DFT results

Formula; System; Theory; Remark; Log10 of the uptake rate on oxidised TiN over that on SiO2 (150 °C); Log10 of the uptake rate on oxidised TiN over that on SiO2 (250 °C); Log10 of the uptake rate on oxidised TiN over that on SiO2 (350 °C)
TiN(111) with a monolayer of O occupying the next N sites and an H:O ratio of 1:3 in that layer, versus amorphous SiO₂ with 4.1 OH per nm²; "initial uptake of HfCl4 after the inhibitor bis(dimethylamino)dimethylsilane (100 Pa; a full layer wherever it stays), at 10 Pa precursor"; transition-state theory on r2SCAN+rVV10 (no better than guessing on published processes); "this method missed its lab check on sticking probabilities; first steps on ideal surfaces, not a film's selectivity; one patch of a glass that a learned potential made; the slab has a lower form; this approach missed its lab check on selectivity; uptake on SiO2 is rough; uptake on oxidised TiN is rough"; 0.0; 0.2; 0.7